Computed values

Crystal	System	Theory	Remark	Areal density of O(film)–Ru(electrode) contacts [per nm²]	Shortest O(film)–Ru(electrode) distance [angstrom]	Mean separation of film O and electrode Ru atoms in contact across the interface [angstrom]	Areal density of Zr(film)–Ru(electrode) contacts [per nm²]	Shortest Zr(film)–Ru(electrode) distance [angstrom]	Mean separation of film Zr and electrode Ru atoms in contact across the interface [angstrom]
a shorted capacitor of polar (Pca21) ZrO2 (111) between Ru(0001) electrodes	6 cation planes thick, hcp Ru strained to fit the film, abrupt single-domain model, polarization counted from cubic fluorite, with 1/2 H added for each outermost cation at its top interface, polarized toward the top interface, at the interface that the polarization points away from	r2SCAN+rVV10	not checked against measurements	10.9	1.98	2.17	32.8	2.95	3.44